Simulation summary

[DFT (PBEsol)] sigma-Ta2Al (P42/mnm): density of states within about 0.4 eV of the Fermi level = 0.627 states/eV per atom